{"compound": "Li2SrSnS4", "space_group": "I-42m", "system": "-1.2% strain applied along the [100] axis", "method": "GGA-PBEsol", "lowest zone-centre optic mode frequency (negative when imaginary) [cm⁻¹]": 96.97, "mean clamped-ion dielectric constant": 5.378, "static refractive index n(0) averaged over directions": 2.319}
{"compound": "In2PAs", "space_group": "P-4m2", "method": "revPBE", "lowest zone-centre optic mode frequency (negative when imaginary) [cm⁻¹]": 59.03}